With r²SCAN, we obtain for the (131) surface of YNi$_{4}$Pt intermetallic in Cmmm, #65 a vacuum work function of 4.27 eV.
Calculations on the (201) surface of La$_{5}$Pb$_{2}$Sn$_{2}$ intermetallic in Cmce, #64 with r2SCAN+rVV10 yield a surface energy γ of 1.04 J/m².
With r2SCAN+rVV10, we obtain for Na$_{4}$Ge$_{2}$Te$_{5}$ in P-1, #2 a magnetic moment of 0.00 μ_B/atom.
With r2SCAN+rVV10, we obtain for calcium cadmium selenide (Ca$_{2}$CdSe$_{3}$) in C2/c, #15 a compression modulus of 59 GPa.
With r2SCAN+rVV10, against HSE06's band edges, we obtain for a lithium-on-lead substitution (LiPb) in β-PbO in Pbcm, #57 a donor transition level below the conduction band minimum of 2.57 eV, an acceptor level position above E$_{v}$ of 0.46 eV, a depth of the defect's deepest level from the nearer band edge of 0.46 eV, a defect emission peak energy of 1.80 eV and a classical barrier for nonradiative carrier capture of 1.17 eV.
With r²SCAN, we obtain for Li$_{2}$BaBi$_{2}$ intermetallic in I4/mmm, #139 a computed VBM–CBM gap of 0.00 eV.
Calculations on BiSbTe$_{3}$ in R3m, #160 with HSE06 yield a computed smallest direct gap of 0.55 eV and a computed E$_{gap}$ with SO coupling of 0.09 eV.
With r2SCAN+rVV10, we obtain for Ruddlesden–Popper Sr3Ti2O7 in I4/mmm a volumetric mass density of 5.09 g cm⁻³, an energy relative to the most stable decomposition products of -2 meV per atom and a cohesive energy (E$_{coh}$) of 6.43 eV per atom.